Relaxed structures from a DFT study of interstitial Mg at the perfect basal screw dislocation in AlN (P63mc)

They can include metastable forms and reference structures, such as a clean host or a free molecule. Learned potentials proposed many of the starting structures, and made any amorphous part.

The defect in the dipole's cell (Al288MgN288), relaxed in r2SCAN:
577
Lattice="16.2484 -14.9327 1.5532 16.1962 14.9327 -1.5536 0 0 12.4276" pbc="T T T"
N 22.73 7.221 -0.699
Al 10.132 7.762 -0.595
Al 20.938 7.78 -0.477
N 20.933 9.674 -0.464
Al 11.942 10.225 -0.461
Al 11.947 5.282 -0.37
N 11.929 7.181 -0.433
N 17.335 7.171 -0.351
N 15.537 9.655 -0.369
Al 17.332 10.247 -0.361
N 20.999 4.668 -0.323
Al 15.541 7.76 -0.35
N 17.325 12.143 -0.306
Al 15.532 12.731 -0.294
N 15.554 4.684 -0.247
Al 17.35 5.274 -0.246
N 11.926 2.193 -0.135
Al 15.537 2.785 -0.075
N 17.323 2.188 -0.013
Al 29.075 2.785 0.042
Al 23.924 3.001 -0.025
Al 20.955 2.76 0.094
N 15.547 -0.3 0.163
Al 11.952 0.29 0.179
Al 17.332 0.29 0.175
N 3.775 2.196 0.161
N 17.342 -2.795 0.33
Al 15.551 -2.197 0.292
N 20.883 -0.358 0.306
N 25.458 2.046 0.319
N 11.963 -2.788 0.36
N 10.193 -0.307 0.358
Al 10.172 -2.195 0.497
Al 20.918 -2.239 0.45
Al 22.64 0.196 0.479
Al 7.445 2.785 0.51
Al 25.51 5.352 0.524
N 10.171 -5.245 0.599
N 7.444 4.683 0.58
Al 22.761 -4.667 0.662
N 22.75 -2.739 0.675
N 22.581 2.023 0.721
N 23.746 4.721 0.831
Al 23.654 7.76 0.845
N 26.38 -5.264 0.927
Al 6.538 -4.677 0.912
N 6.521 -2.775 0.946
N 9.215 7.173 0.944
Al 26.41 -2.248 1.014
Al 9.227 5.269 0.96
N 26.446 -0.386 1.125
N 20.038 7.162 1.098
Al 12.843 7.755 1.128
N 12.844 9.645 1.103
Al 20.03 10.246 1.11
N 28.194 -2.823 1.167
Al 4.731 -2.204 1.158
N 12.854 4.688 1.212
Al 20.065 5.265 1.229
N 14.637 7.17 1.205
Al 18.242 7.756 1.191
N 18.236 9.654 1.184
Al 14.638 10.24 1.184
N 14.636 12.135 1.247
Al 6.479 0.319 1.287
Al 28.203 0.275 1.308
N 9.177 2.19 1.25
N 18.26 4.681 1.318
Al 14.648 5.275 1.285
Al 18.227 12.732 1.254
N 4.717 -0.306 1.353
N 31.779 -0.305 1.384
Al 1.12 0.295 1.426
Al 12.839 2.791 1.404
N 14.623 2.194 1.49
Al 18.209 2.78 1.535
N 14.675 -12.744 1.605
N 19.956 2.155 1.622
N 28.199 2.174 1.597
Al 18.244 -12.141 1.661
N 12.864 -0.299 1.748
Al 14.643 0.293 1.696
Al 26.433 2.791 1.699
N 12.88 -10.247 1.838
N 18.261 -10.241 1.812
Al 14.667 -9.656 1.801
N 18.216 -0.323 1.758
Al 19.995 0.27 1.827
Al 4.684 2.801 1.758
Al 20.05 -9.646 1.916
N 14.665 -7.759 1.893
Al 12.873 -7.159 1.95
Al 18.251 -7.175 1.926
N 18.25 -5.283 1.935
Al 14.659 -4.683 1.916
N 14.655 -2.789 1.857
Al 12.863 -2.195 1.89
Al 18.231 -2.215 1.886
Al 9.219 0.272 1.903
N 6.436 2.173 1.925
N 20.051 -7.75 2.021
N 12.868 -5.267 1.985
Al 20.042 -4.708 2.024
N 20.023 -2.822 1.996
N 26.401 4.674 2.035
N 9.264 -7.698 2.131
N 9.235 -2.776 2.094
Al 6.507 5.264 2.123
Al 23.669 -7.175 2.247
N 23.672 -5.266 2.232
Al 9.25 -4.679 2.172
Al 23.681 -2.184 2.247
N 23.719 -0.204 2.189
Al 23.743 1.854 2.189
N 7.454 -5.266 2.445
N 22.747 7.11 2.421
Al 25.468 -4.692 2.471
N 25.458 -2.782 2.547
Al 7.453 -2.192 2.488
Al 22.787 5.174 2.499
Al 10.135 7.753 2.514
N 10.16 4.684 2.562
Al 20.957 7.738 2.628
N 20.946 9.644 2.642
Al 11.941 10.226 2.648
N 3.822 -2.791 2.714
Al 29.092 -2.216 2.743
N 7.496 -0.296 2.699
Al 25.604 0.164 2.701
Al 11.947 5.279 2.737
N 11.931 7.175 2.676
N 15.537 9.654 2.74
Al 17.333 10.243 2.744
Al 10.153 2.796 2.792
N 20.985 4.627 2.784
N 17.333 7.17 2.752
Al 15.539 7.759 2.756
N 17.326 12.14 2.801
Al 15.534 12.729 2.816
N 29.097 -0.319 2.865
N 15.546 4.684 2.857
Al 17.342 5.275 2.854
N 2.025 -0.302 2.956
Al 3.807 0.304 2.953
Al 30.881 0.284 2.953
N 11.925 2.193 2.971
Al 15.518 2.786 3.033
N 25.42 2.075 3.124
N 17.292 2.184 3.094
Al 20.92 2.724 3.136
N 17.352 -12.741 3.19
Al 15.566 -12.148 3.175
Al 29.095 2.786 3.162
N 15.571 -10.25 3.339
N 15.536 -0.304 3.271
Al 11.952 0.29 3.285
Al 17.318 0.286 3.281
N 3.778 2.195 3.269
Al 17.359 -9.655 3.374
Al 11.988 -9.647 3.426
Al 15.561 -7.17 3.449
N 17.338 -2.8 3.442
Al 15.547 -2.2 3.4
N 20.889 -0.38 3.424
N 20.96 -10.231 3.469
N 17.355 -7.761 3.47
N 11.966 -7.75 3.509
N 15.557 -5.276 3.469
Al 11.964 -4.68 3.545
Al 17.348 -4.693 3.483
N 11.961 -2.79 3.468
N 10.192 -0.305 3.463
N 22.585 1.995 3.55
Al 20.96 -7.175 3.597
N 20.964 -5.274 3.596
Al 20.912 -2.257 3.561
Al 10.172 -2.192 3.603
Al 7.446 2.786 3.617
Al 25.452 5.266 3.646
Al 10.173 -7.148 3.672
N 10.17 -5.255 3.714
N 7.444 4.683 3.687
N 22.755 -7.767 3.773
Al 22.755 -4.685 3.766
N 22.741 -2.769 3.769
Al 22.646 0.141 3.761
Al 23.649 7.748 3.941
N 26.385 -5.278 4.037
Al 6.538 -4.675 4.019
N 6.521 -2.776 4.054
N 23.698 4.612 4.114
Al 9.229 5.267 4.069
N 9.217 7.17 4.054
Al 26.403 -2.245 4.152
N 20.031 7.157 4.198
Al 12.839 7.759 4.238
N 12.839 9.652 4.214
Al 20.03 10.242 4.209
N 28.19 -2.815 4.275
Al 4.731 -2.202 4.264
N 26.436 -0.36 4.272
N 12.85 4.687 4.32
Al 20.042 5.259 4.323
N 14.633 7.173 4.311
Al 18.237 7.755 4.294
N 18.235 9.653 4.29
Al 14.634 10.242 4.291
Al 6.48 0.322 4.393
Al 28.201 0.27 4.432
N 9.178 2.191 4.357
N 18.24 4.681 4.419
Al 14.642 5.277 4.391
N 14.631 12.138 4.356
Al 18.227 12.732 4.36
N 4.718 -0.305 4.46
N 31.781 -0.307 4.495
Al 1.122 0.293 4.534
Al 12.834 2.792 4.513
N 14.614 2.193 4.599
Al 18.194 2.781 4.626
N 14.676 -12.75 4.711
N 19.948 2.165 4.695
N 28.162 2.173 4.675
Al 26.4 2.793 4.696
Al 18.248 -12.142 4.77
Al 14.638 0.293 4.804
Al 23.655 2.74 4.84
N 12.895 -10.252 4.946
N 18.263 -10.242 4.92
Al 14.679 -9.653 4.909
N 12.861 -0.3 4.856
N 18.21 -0.321 4.863
Al 19.984 0.278 4.929
Al 4.685 2.802 4.866
Al 20.051 -9.648 5.024
N 14.664 -7.758 5
Al 18.253 -7.174 5.034
N 18.25 -5.282 5.044
Al 14.659 -4.683 5.022
N 14.652 -2.79 4.965
Al 12.861 -2.194 4.997
Al 18.233 -2.214 4.995
Al 9.22 0.276 5.008
N 6.437 2.174 5.032
N 20.05 -7.755 5.129
Al 12.872 -7.161 5.055
N 12.868 -5.27 5.088
Al 20.043 -4.707 5.14
N 20.024 -2.819 5.115
N 26.417 4.667 5.114
N 9.249 -7.764 5.228
N 9.234 -2.771 5.199
Al 6.508 5.264 5.232
N 23.671 -5.275 5.339
Al 9.248 -4.67 5.275
N 23.689 -0.365 5.273
Al 23.669 -7.181 5.355
Al 23.673 -2.246 5.369
N 7.457 -5.276 5.542
N 22.726 7.174 5.526
Al 25.472 -4.708 5.584
Al 7.452 -2.184 5.593
Al 22.724 5.284 5.632
Al 10.135 7.753 5.626
N 25.462 -2.814 5.659
N 10.161 4.683 5.671
Al 20.931 7.762 5.733
N 20.938 9.661 5.748
N 3.821 -2.793 5.815
N 7.498 -0.291 5.804
Al 25.434 0.27 5.762
Al 11.948 5.279 5.847
N 11.932 7.175 5.785
N 15.532 9.658 5.846
Al 11.929 10.243 5.755
Al 17.328 10.248 5.848
Al 29.088 -2.207 5.854
Al 10.154 2.796 5.902
N 20.939 4.681 5.896
N 17.325 7.174 5.857
Al 15.533 7.763 5.862
N 17.322 12.144 5.906
Al 15.529 12.734 5.923
N 29.095 -0.31 5.976
N 15.538 4.686 5.963
Al 17.329 5.279 5.957
N 2.026 -0.302 6.064
Al 3.807 0.306 6.06
Al 30.878 0.288 6.062
N 11.927 2.195 6.082
N 25.304 2.206 6.08
Al 15.514 2.788 6.138
N 17.288 2.187 6.195
Al 20.87 2.773 6.206
N 17.352 -12.742 6.297
Al 15.569 -12.146 6.282
N 22.589 2.114 6.292
Al 29.078 2.796 6.258
N 15.576 -10.249 6.446
N 15.536 -0.302 6.378
Al 11.953 0.293 6.393
Al 17.318 0.29 6.388
N 3.778 2.196 6.375
Al 17.363 -9.653 6.482
Al 11.99 -9.64 6.523
Al 15.548 -2.198 6.507
N 20.908 -0.338 6.518
N 20.961 -10.232 6.577
N 17.356 -7.759 6.577
N 11.964 -7.745 6.611
Al 15.563 -7.166 6.555
N 15.559 -5.273 6.576
Al 11.963 -4.679 6.647
Al 17.35 -4.688 6.591
N 11.96 -2.788 6.574
N 17.339 -2.795 6.551
N 10.193 -0.3 6.569
Al 20.959 -7.18 6.706
N 20.96 -5.284 6.706
Al 10.174 -2.184 6.708
Al 20.931 -2.227 6.67
Al 22.676 0.268 6.708
Al 7.445 2.786 6.726
Al 25.444 5.308 6.72
Al 10.168 -7.153 6.759
N 10.168 -5.258 6.806
N 7.444 4.683 6.795
N 22.755 -7.768 6.883
Al 22.751 -4.7 6.881
N 22.73 -2.807 6.887
Al 23.649 7.81 7.032
Al 6.534 -4.667 7.117
N 23.684 4.664 7.145
N 26.384 -5.282 7.152
N 6.52 -2.77 7.154
Al 26.38 -2.189 7.236
Al 9.229 5.266 7.177
N 9.217 7.165 7.163
N 26.382 -0.285 7.315
N 20.009 7.186 7.305
Al 12.838 7.766 7.344
N 12.834 9.663 7.318
Al 20.02 10.257 7.315
N 28.168 -2.791 7.38
Al 4.729 -2.2 7.367
N 12.853 4.686 7.43
Al 20.003 5.293 7.432
N 14.633 7.176 7.421
Al 18.22 7.769 7.4
N 18.226 9.664 7.396
Al 14.631 10.248 7.398
Al 6.479 0.323 7.501
Al 28.166 0.291 7.526
N 9.177 2.191 7.466
N 18.22 4.688 7.524
Al 14.645 5.278 7.502
N 14.623 12.144 7.461
Al 18.223 12.737 7.466
N 4.718 -0.304 7.566
N 31.778 -0.301 7.601
Al 1.119 0.297 7.64
Al 23.705 2.727 7.579
Al 12.839 2.792 7.625
N 14.625 2.197 7.714
Al 18.184 2.789 7.726
Al 26.41 2.866 7.74
N 14.661 -12.744 7.807
N 19.938 2.188 7.776
N 28.146 2.194 7.767
Al 18.248 -12.14 7.876
Al 14.642 0.295 7.913
N 12.894 -10.244 8.042
N 18.263 -10.242 8.028
Al 14.679 -9.648 8.013
N 12.864 -0.297 7.963
N 18.223 -0.31 7.967
Al 20.004 0.298 8.026
Al 4.684 2.803 7.974
Al 20.051 -9.648 8.132
N 14.665 -7.753 8.103
Al 18.255 -7.169 8.142
Al 14.661 -4.679 8.128
N 14.654 -2.785 8.072
Al 12.863 -2.191 8.103
Al 18.239 -2.204 8.1
Al 9.219 0.274 8.118
N 6.435 2.174 8.14
N 20.049 -7.756 8.239
Al 12.875 -7.151 8.157
N 12.87 -5.262 8.19
N 18.254 -5.276 8.151
Al 20.047 -4.693 8.244
N 20.031 -2.8 8.22
N 26.416 4.723 8.19
N 9.243 -7.73 8.319
N 9.238 -2.758 8.3
N 23.659 -0.313 8.314
Al 6.508 5.265 8.339
Al 9.254 -4.653 8.373
Al 23.654 -2.199 8.449
Al 23.673 -7.179 8.466
N 23.678 -5.276 8.451
N 7.463 -5.234 8.641
Al 22.696 5.381 8.626
N 22.701 7.261 8.584
Al 25.47 -4.678 8.684
Al 7.452 -2.187 8.7
Al 10.133 7.76 8.729
N 25.453 -2.771 8.755
Al 25.398 0.322 8.823
N 10.161 4.682 8.779
Al 20.914 7.795 8.834
N 3.817 -2.782 8.92
N 7.497 -0.292 8.912
N 11.929 7.177 8.89
N 20.924 9.686 8.856
Al 11.924 10.255 8.859
Al 29.079 -2.193 8.956
N 25.196 2.242 8.964
Al 10.154 2.796 9.009
N 20.929 4.727 8.981
Al 11.948 5.28 8.953
N 17.33 7.175 8.972
Al 15.536 7.764 8.972
N 15.534 9.659 8.951
Al 17.327 10.252 8.957
N 17.321 12.148 9.012
Al 15.528 12.738 9.027
N 29.077 -0.301 9.066
N 22.548 2.175 9.143
N 15.548 4.685 9.076
Al 17.34 5.279 9.077
N 2.023 -0.298 9.169
Al 3.806 0.306 9.167
Al 30.866 0.299 9.163
N 11.927 2.194 9.189
N 17.324 2.194 9.321
Al 15.535 2.788 9.255
Al 20.86 2.825 9.271
N 17.349 -12.739 9.399
Al 15.564 -12.14 9.383
Al 29.069 2.8 9.38
N 15.545 -0.297 9.485
Al 11.953 0.291 9.501
Al 17.33 0.294 9.494
N 3.775 2.197 9.482
N 15.572 -10.243 9.551
Al 17.36 -9.651 9.588
Al 11.996 -9.621 9.623
Al 15.551 -2.194 9.613
N 20.928 -0.31 9.623
N 20.961 -10.231 9.686
N 17.356 -7.757 9.682
N 11.97 -7.727 9.711
Al 15.562 -7.165 9.662
N 15.559 -5.27 9.682
Al 17.351 -4.685 9.696
N 11.964 -2.782 9.68
N 17.342 -2.791 9.655
N 10.193 -0.302 9.679
Al 22.689 0.371 9.75
Al 20.961 -7.175 9.81
Al 10.18 -7.119 9.849
N 20.965 -5.279 9.807
Al 11.969 -4.67 9.753
Al 10.174 -2.188 9.818
Al 20.942 -2.203 9.772
Al 7.445 2.786 9.832
Al 25.5 5.4 9.816
N 10.174 -5.232 9.902
N 7.444 4.683 9.902
N 22.756 -7.766 9.992
Al 22.755 -4.683 9.981
N 22.738 -2.784 9.988
Al 23.803 3.073 10.073
N 23.696 4.954 10.081
Al 23.65 7.777 10.133
Al 6.532 -4.668 10.229
N 26.38 -5.273 10.251
N 6.519 -2.768 10.263
Al 26.373 -2.145 10.331
Al 9.228 5.27 10.282
N 9.215 7.172 10.267
N 26.358 -0.213 10.421
N 20.028 7.186 10.424
Al 12.84 7.762 10.446
N 12.838 9.657 10.415
Al 20.021 10.26 10.429
N 28.158 -2.775 10.486
Al 4.728 -2.2 10.475
N 12.855 4.688 10.536
N 14.635 7.174 10.528
Al 18.232 7.768 10.513
N 18.229 9.663 10.504
Al 14.635 10.244 10.503
Al 6.479 0.32 10.608
Al 28.183 0.315 10.636
N 9.177 2.19 10.573
N 18.258 4.681 10.641
Al 14.648 5.277 10.61
Al 20.045 5.29 10.556
N 14.632 12.138 10.565
Al 18.223 12.738 10.574
N 4.717 -0.303 10.673
N 31.773 -0.297 10.701
Al 1.116 0.299 10.745
Al 12.841 2.792 10.729
N 14.626 2.195 10.817
N 14.666 -12.736 10.901
N 20.059 2.189 10.935
N 28.255 2.163 10.895
Al 18.252 2.78 10.858
Al 18.244 -12.139 10.982
Al 14.645 0.295 11.019
Mg 26.346 2.78 10.963
N 12.879 -10.232 11.15
N 18.261 -10.24 11.134
Al 14.668 -9.65 11.121
N 12.866 -0.297 11.07
N 18.233 -0.305 11.072
Al 20.016 0.289 11.132
Al 4.683 2.802 11.08
Al 20.05 -9.646 11.239
N 14.665 -7.753 11.209
Al 18.253 -7.171 11.248
Al 14.66 -4.679 11.236
N 14.656 -2.785 11.178
Al 12.864 -2.192 11.212
Al 18.242 -2.205 11.203
Al 9.219 0.273 11.226
N 6.435 2.173 11.246
N 20.05 -7.751 11.345
Al 12.874 -7.152 11.268
N 12.869 -5.26 11.299
N 18.254 -5.277 11.256
Al 20.047 -4.697 11.341
N 20.033 -2.807 11.312
N 26.369 4.819 11.343
N 9.273 -7.653 11.411
N 9.237 -2.77 11.41
N 23.657 -0.256 11.436
Al 6.507 5.265 11.444
Al 9.252 -4.674 11.486
Al 23.659 -2.173 11.535
Al 23.671 -7.171 11.571
N 23.674 -5.263 11.558
N 7.454 -5.248 11.754
Al 25.467 -4.673 11.779
N 25.452 -2.763 11.848
Al 7.452 -2.192 11.808
Al 22.764 5.337 11.752
N 10.161 4.684 11.884
N 3.818 -2.779 12.032
N 7.496 -0.295 12.02
Al 25.447 0.275 12.043
Al 29.087 -2.205 12.063
Al 10.154 2.796 12.114
N 29.094 -0.319 12.178
N 2.021 -0.297 12.275
Al 3.805 0.304 12.273
Al 30.873 0.294 12.271
N 17.345 -12.738 12.507
Al 15.555 -12.147 12.491
N 15.567 -10.247 12.658
Al 17.355 -9.654 12.694
Al 11.967 -9.634 12.745
N 20.96 -10.231 12.791
N 17.353 -7.76 12.789
N 11.98 -7.727 12.825
Al 15.559 -7.168 12.77
N 15.557 -5.274 12.789
Al 17.349 -4.689 12.801
Al 20.963 -7.17 12.916
N 20.97 -5.266 12.913
Al 11.965 -4.679 12.865
Al 10.182 -7.142 12.978
N 22.755 -7.765 13.096
